| crystal | symmetry | system | method | nearest-neighbour P–O distance, charge state +5 [angstrom] | nearest-neighbour P–O distance, charge state +3 [angstrom] | nearest-neighbour P–O distance, charge state +1 [angstrom] |
|---|---|---|---|---|---|---|
| Zn2SnO4 | P4122 | P at an interstitial site | r2SCAN | 1.53 | 1.57 | 1.58 |